Simulation summary

Calculations on TiTaN2 (P63/mmc) with r²SCAN+rVV10 yield an energy width of the hyperbolic regime of 0.00 eV, a CIE 1976 a,b chroma of 8, a CIELAB L* of 79, a color coordinate a* of -5, a colour coordinate b* of 6 and a minimum plasma energy over polarizations of 3.97 eV.

Calculations on Mg2SiB2 (P-6m2, #187) with r²SCAN yield an energy width of the hyperbolic regime of 0.36 eV, a CIE 1976 a,b chroma of 13, a CIELAB L* of 85, a color coordinate a* of 2, a colour coordinate b* of 13 and a minimum plasma energy over polarizations of 2.98 eV.